formula	symmetry	system	theory	remark	ionization energy [eV]	observed
tetragonal GeS2(1 1 0) surface	I-42d	9.8 Å film	HSE06@PBE	-	7.39	-
GeP	-	freestanding sheet	revTPSS	-	5.61	-
Re3S4Cl	P-1	sheet, 1 layer	PBE	-	6.71	-
Al2InSb3(11-20) surface	P3m1	8.9 Å film	PBEsol	-	4.80	-
B2AsSb(11-20) surface	R3m	3.5 Å film	LDA	-	5.34	-
ordered AlTe0.5Se0.5	-	iodine replacing tellurium (ITe) in a sheet, 1 in 9	HSE06	doubtful	3.63	-
wurtzite ZnO	P63mc	(11-20) surface, 9.9 Å film	PBE	-	6.10	ZnO (P63mc): ionisation energy 7.3 eV (n-type, depends on adsorbed gases)
monoclinic Ga2O3(1 0 0) surface	-	6.1 Å film	PBE0@PBE	-	8.80	-